DFT results

Q: What does r2SCAN+U give for Ca2TiWO6 [P-1]?
A: The electron effective mass along an axis tilted 21 degrees from [1−10] is 0.51 mₑ, the electron effective mass along an axis tilted 21 degrees from [110] is 0.55 mₑ and the effective mass of electrons along the ab-plane normal is 5.2 mₑ.

Task: estimate the r2SCAN+U result for Ti2O3 [Cc].
Answer: effective mass of electrons along the crystallographic b axis 2.7 mₑ, electron effective mass along an axis tilted 6 degrees from [101] 5.3 mₑ and electron effective mass along an axis tilted 27 degrees from [10−1] 11 mₑ

Q: What does r2SCAN give for Al4B6O15 [R3]?
A: The effective mass of conduction electrons within the a–b plane is 0.59 mₑ and the c-axis electron effective mass is 0.70 mₑ.

Q: What does r2SCAN give for orthorhombic NaO<sub>6</sub>SbW [Imma]?
A: The c-axis electron effective mass is 1.8 mₑ, the effective mass of electrons along the crystallographic b axis is 1.9 mₑ and the electron effective mass along the a axis is 3.6 mₑ.

Task: estimate the r2SCAN result for monoclinic O<sub>4</sub>PdTe [C2/c].
Answer: m<sub>e</sub>* (19° from [001]) 0.82 mₑ, electron effective mass at 19° from the normal to the bc plane 2.2 mₑ and effective mass of electrons along the crystallographic b axis 3.9 mₑ

Task: estimate the r2SCAN result for rhombohedral Mg<sub>2</sub>O<sub>8</sub>Pt<sub>3</sub> [R-3m].
Answer: effective mass of conduction electrons within the a–b plane 0.88 mₑ and c-axis electron effective mass 1.1 mₑ

Q: What does r2SCAN give for monoclinic Ac<sub>2</sub>LiO<sub>6</sub>Ru [C2/m]?
A: The electron effective mass at 9° from the normal to the bc plane is 1.3 mₑ, the m<sub>e</sub>* (9° from [001]) is 2.2 mₑ and the effective mass of electrons along the crystallographic b axis is 2.3 mₑ.

Task: estimate the r2SCAN+rVV10 result for monoclinic BeCN<sub>2</sub> [Cm].
Answer: effective mass of electrons along the crystallographic b axis 0.60 mₑ, m<sub>e</sub>* (8° from [001]) 1.3 mₑ and electron effective mass at 8° from the normal to the bc plane 4.9 mₑ

Task: estimate the r2SCAN result for CdThV2O8 [I-4m2].
Answer: effective mass of conduction electrons within the a–b plane 1.6 mₑ and c-axis electron effective mass 1.6 mₑ

Task: estimate the r2SCAN result for Na2Mn2S3 [C2/c].
Answer: effective mass of electrons along the crystallographic b axis 3.0 mₑ, m<sub>e</sub>* (11° from [001]) 3.8 mₑ and electron effective mass at 11° from the normal to the bc plane 14 mₑ

Task: estimate the r2SCAN+U result for triclinic O<sub>24</sub>P<sub>6</sub>Sn<sub>2</sub>TiV<sub>3</sub> [P1].
Answer: m<sub>e</sub>* at 12° from a 13 mₑ, effective electron mass at 4° to the ab-plane normal 24 mₑ and m<sub>e</sub>* at 18° from the (010) plane normal 46 mₑ

Q: What does r2SCAN give for monoclinic CuNa<sub>4</sub>O<sub>6</sub>Po [C2/c]?
A: The electron effective mass along an axis tilted 6 degrees from [101] is 0.56 mₑ, the m<sub>e</sub>* at 23° from a is 0.85 mₑ and the effective mass of electrons along the crystallographic b axis is 0.92 mₑ.